First-principles data

crystal	symmetry	system	method	remark	result
Nd2MnIr4As3	P-4m2, tetragonal	-	DFT (PBEsol)	-	volume 17.5 Å³/atom
CoPt5Zn4	P4/mmm, tetragonal	-	HSE06 hybrid DFT	-	density of states within about 0.2 eV of the Fermi level 0.214 states/eV per atom; spin polarisation near the Fermi level -4.91 %; largest spin moment on one atom 2.459 μB
MgZrCoIn	P4_2/mmc, tetragonal	-	PBEsol+DMFT	-	largest lasting moment of a d shell in the paramagnet 0.350 μB; largest instantaneous moment of a d shell 1.519 μB; mass enhancement of the quasiparticles 1.360
InAlPAs	Cm	-	vdW-DF2	-	theoretical smallest direct gap 0.931 eV
Mn5In	Cmmm, orthorhombic	-1% uniaxial strain along [010]	DFT (PBEsol)	-	net magnetic moment 0.54 μB/atom
BaSr2MgTe4	P-1, triclinic	-	r2SCAN meta-GGA	-	mean electron effective mass 0.26 m_e
C10H6F6N2O2	P-1	-	DFT-LDA	doubtful	hole mass (harmonic mean over directions) 6.589 m_e
Hf2SiGe	Fm-3m	at 12 GPa	r2SCAN meta-GGA	-	density of states within about 0.2 eV of the Fermi level 1.067 states/eV per atom; mean Fermi velocity 3.863 10⁵ m/s
FeNi2Ag	P4/mmm	-	DFT (PBEsol)	-	theoretical band gap 0.00 eV
C14H24Si2	C2/m, monoclinic	-	GW (G0W0 from r2SCAN)	-	theoretical band gap 7.47 eV
TaIr2	Cmmm, orthorhombic	-1.5% uniaxial strain along [100]	PET-OMat-S (machine-learned potential)	-	energy relative to the unstrained cell 3.130 meV/atom; uniaxial stress, positive in tension -4.287 GPa
Ru2Ni3Al3Si2	Amm2	-	HISS	-	theoretical band gap 0.00 eV